r²SCAN+rVV10 gives TlIn$_2$Sn$_2$Cl$_7$ in C2/m, #12 an energy per unit area required to peel a layer from the bulk of 15.3 meV/Å^2, an exfoliation energy of 112 meV atom⁻¹ and an exfoliation energy without layer relaxation of 19.1 meV/Å^2.

r²SCAN+rVV10 predicts that IrAg₂Cl₆ in R3̄ has an energy per unit area required to peel a layer from the bulk of 15.9 meV/Å^2, an exfoliation energy of 66 meV atom⁻¹, a monolayer DOS at E$_F$ of 0.83 per eV per atom and a monolayer work function of 6.72 eV.

r²SCAN+rVV10 predicts that UO$_2$Cl in Cmcm, #63 has an energy per unit area required to peel a layer from the bulk of 14.5 meV/Å^2, an exfoliation energy of 29 meV atom⁻¹ and an ionization potential of the 2D sheet of 6.84 eV.

r²SCAN+rVV10 gives CaZnAsI in R$\bar{3}$m, #166 an energy per unit area required to peel a layer from the bulk of 13.1 meV/Å^2, an exfoliation energy of 25 meV atom⁻¹, an interlayer binding energy for an energetically more favourable stacking of 13.4 meV/Å^2 and an ionization potential of the 2D sheet of 5.57 eV.

r²SCAN+rVV10 predicts that Hf$_2$VTe$_6$ in C2/m, #12 has an energy per unit area required to peel a layer from the bulk of 18.7 meV/Å^2, an exfoliation energy of 81 meV atom⁻¹, an interlayer binding energy for an energetically more favourable stacking of 21.0 meV/Å^2, a monolayer DOS at E$_F$ of 0.31 per eV per atom and a monolayer work function of 5.31 eV.

r²SCAN+U+rVV10 gives MnSn$_2$I$_6$ in P$\bar{3}$1m, #162 an energy per unit area required to peel a layer from the bulk of 11.7 meV/Å^2, an exfoliation energy of 65 meV atom⁻¹ and an interlayer binding energy for an energetically more favourable stacking of 12.0 meV/Å^2.

r²SCAN+rVV10 gives NbIrTe$_4$ in Pmn2$_1$, #31 an energy per unit area required to peel a layer from the bulk of 23.5 meV/Å^2, an exfoliation energy of 94 meV atom⁻¹, a monolayer work function of 4.65 eV, a monolayer thickness excluding van der Waals radii of 4.01 Å and an interlayer spacing in the crystal of 6.67 Å.

r²SCAN+rVV10 gives DyTmGeI$_2$ in R3m, #160 (remark: 4f levels left out) an energy per unit area required to peel a layer from the bulk of 14.4 meV/Å^2, an exfoliation energy of 43 meV atom⁻¹, a ΔV$_{vac}$ across the monolayer of 0.07 eV and a monolayer thickness excluding van der Waals radii of 7.03 Å.

r²SCAN+U+rVV10 predicts that Li$_2$MoBr$_6$ in R$\bar{3}$, #148 has an energy per unit area required to peel a layer from the bulk of 13.3 meV/Å^2, an exfoliation energy of 56 meV atom⁻¹, an ionization potential of the 2D sheet of 7.27 eV and an electron affinity of the monolayer of 6.40 eV.

r²SCAN+U+rVV10 predicts that Mg$_2$NiCl$_6$ in C2/m, #12 has an energy per unit area required to peel a layer from the bulk of 12.0 meV/Å^2, an exfoliation energy of 44 meV atom⁻¹, an ionization potential of the 2D sheet of 8.01 eV and an electron affinity of the monolayer of 4.58 eV.

r²SCAN+rVV10 predicts that As$_2$TeSe$_2$ in R3m, #160 has an energy per unit area required to peel a layer from the bulk of 22.7 meV/Å^2, an exfoliation energy of 59 meV atom⁻¹, a ΔV$_{vac}$ across the monolayer of 0.65 eV and a monolayer thickness excluding van der Waals radii of 6.51 Å.

r²SCAN+rVV10 gives NpSbBr$_6$ in C2, #5 an energy per unit area required to peel a layer from the bulk of 10.5 meV/Å^2, an exfoliation energy of 59 meV atom⁻¹, an ionization potential of the 2D sheet of 5.72 eV and an electron affinity of the monolayer of 3.82 eV.

r²SCAN+U+rVV10 predicts that FeCrO2Cl2 in Pmm2 has an energy per unit area required to peel a layer from the bulk of 14.9 meV/Å^2, an exfoliation energy of 31 meV atom⁻¹, a ΔV$_{vac}$ across the monolayer of 0.04 eV and a net magnetic moment of the monolayer of 3 μB per formula unit.

r²SCAN+rVV10 gives YCuMnTe$_3$ in Cmcm, #63 an energy per unit area required to peel a layer from the bulk of 17.2 meV/Å^2, an exfoliation energy of 67 meV atom⁻¹, an ionization potential of the 2D sheet of 4.71 eV and an electron affinity of the monolayer of 4.30 eV.

r²SCAN+rVV10 gives In$_2$HfF$_6$ in P$\bar{3}$m1, #164 an energy per unit area required to peel a layer from the bulk of 15.0 meV/Å^2, an exfoliation energy of 53 meV atom⁻¹, an exfoliation energy without layer relaxation of 28.2 meV/Å^2 and an ionization potential of the 2D sheet of 6.25 eV.

r²SCAN+rVV10 predicts that AsP$_3$ in Cm, #8 has an energy per unit area required to peel a layer from the bulk of 15.6 meV/Å^2, an exfoliation energy of 76 meV atom⁻¹, a ΔV$_{vac}$ across the monolayer of 0.27 eV and a monolayer thickness excluding van der Waals radii of 1.33 Å.

r²SCAN+rVV10 gives C$_4$H$_6$CdN$_8$S$_2$ in P2$_1$/c, #14 an energy per unit area required to peel a layer from the bulk of 17.2 meV/Å^2, an exfoliation energy of 17 meV atom⁻¹, an ionization potential of the 2D sheet of 5.00 eV and an electron affinity of the monolayer of 1.49 eV.